Computed values

trigonal W2Mo2S3Se5 (P3m1, trigonal), S_Mo^{0} center (next to 6 Se), relative to the pure elements, supercell of 36 atoms by PBE+D3(BJ) → E_f 4.79 eV
trigonal Hf2TiCN2 (P3m1, trigonal), (11-20) slab, thickness t = 4.7 Å by PBEsol → electronic DOS in a window of about ±0.2 eV centered on the Fermi energy 0.480 states/eV per atom